Calculated properties

DFT-r2SCAN predicts that Ba<sub>3</sub>MgGe<sub>2</sub> in Ibam has a principal component of the electric field gradient at the magnesium site of -0.085 ×10²¹ V/m², a magnesium electric field gradient (EFG) asymmetry parameter of 0.93, a modulus of the magnesium nuclear quadrupole coupling e²Qq/h of 0.408 MHz, a highest NQR transition frequency for Mg of 0.109 MHz, a principal component of the electric field gradient at the germanium site of 6.30 ×10²¹ V/m² and a germanium electric field gradient (EFG) asymmetry parameter of 0.70.

DFT-HSE06 predicts that LiCmO2 in P21/c has a calculated smallest direct band-gap energy E<sub>g</sub>,dir of 4.82 eV and a calculated E<sub>g</sub>^SOC of 4.36 eV.

DFT-r2SCAN gives Pd<sub>6</sub>Au<sub>2</sub>Sb in C2/m an unscreened free-electron (Drude) plasma energy of 3.95 eV, a smallest eigenvalue of the unscreened plasma frequency tensor of 3.70 eV, a −ε′/ε″ (633 nm) of 0.59, a percentage of solar radiation absorbed by an opaque slab of 33 %, a VLT (10 nm film) of 25 % and a width of the energy range where the principal components of Re ε differ in sign of 0.00 eV.

DFT-r2SCAN gives CoPt<sub>3</sub> in R-3m a plasma frequency ω<sub>p</sub> of 7.10 eV, a v<sub>F</sub>,rms of 5.58 ×10⁵ m/s, a resistivity–mean free path product (ρλ) of 6.32 ×10⁻¹⁶ Ω m², an ω<sub>p</sub>,min of 4.55 eV, a largest principal value of ω<sub>p</sub> of 8.08 eV and an electrical resistivity times electron mean free path (ρ·λ) for transport along the best axis of 4.85 ×10⁻¹⁶ Ω m².

r²SCAN+rVV10 predicts that C18H11BrCl2N2O in P-1 has an average net Bader charge per C atom of 0.15 e, an average net Bader charge per H atom of 0.15 e, an average net Bader charge per O atom of -1.16 e, an average net Bader charge per N atom of -1.33 e, an average net Bader charge per Br atom of -0.10 e and an average net Bader charge per Cl atom of -0.25 e.

DFT-r2SCAN predicts that CaLa<sub>4</sub>Au<sub>5</sub> in P4/mmm has a real permittivity ε′ at 633 nm of -7.2 and an ε<sub>2</sub> at 633 nm of 14.

DFT-r2SCAN gives Y<sub>3</sub>AgAu in Cmcm a principal component of the electric field gradient at the silver site of -2.53 ×10²¹ V/m² and a silver electric field gradient (EFG) asymmetry parameter of 0.07.

r²SCAN+U shifted to the HSE06 gap gives Bi2NiPtO6 in R3 a refractive index at 589 nm (E ⊥ c) of 2.79 and a RI at 589 nm (along c) of 2.69.

DFT-r2SCAN predicts that RbCoVSe<sub>3</sub> in P2<sub>1</sub>/m has a m<sub>h</sub>* along b of 1.2 m₀ and a m*<sub>h</sub>,a of 2.9 m₀.

DFT-r2SCAN gives Ca<sub>3</sub>Mg<sub>7</sub>Cu<sub>2</sub> in R-3m a ρλ along the worst axis of 17.2 ×10⁻¹⁶ Ω m².

r²SCAN+rVV10 predicts that CaReBr6 in R-3 has an energy above the ground-state hull of 38 meV per atom, a crystal binding energy relative to isolated atoms of 3.46 eV per atom, a density ρ of 5.04 g/cc and a DFT+SOC formation energy of -1.059 eV per atom.

DFT-r2SCAN predicts that KSrBP<sub>2</sub>O<sub>8</sub> in Cc has a number of 2p electrons per oxygen atom in filled states of 5.1 and an occupied O 2p band center relative to the valence band maximum of -2.58 eV.

DFT-r2SCAN gives Zr<sub>2</sub>RhIrBi<sub>2</sub> in Pm a number of 6s electrons per bismuth atom in filled states of 1.6, an occupied Bi 6s band center relative to the valence band maximum of -11.46 eV, a number of 6p electrons per bismuth atom in filled states of 3.5 and an occupied Bi 6p band center relative to the valence band maximum of -3.27 eV.

r²SCAN+rVV10 predicts that La2SeS in R-3m has a bulk modulus of 80 GPa.

DFT-r2SCAN predicts that Sc<sub>7</sub>SiS<sub>5</sub> in Cmcm has an unscreened free-electron (Drude) plasma energy of 2.36 eV, a smallest eigenvalue of the unscreened plasma frequency tensor of 1.94 eV, an energy of the lowest plasmon mode of 18.75 eV, a −ε′/ε″ (633 nm) of 0.61, a percentage of solar radiation absorbed by an opaque slab of 46 % and a VLT (10 nm film) of 53 %.

DFT-r2SCAN predicts that Sc4PdCu2In in R-3m has a calculated band gap E<sub>g</sub> of 0.00 eV.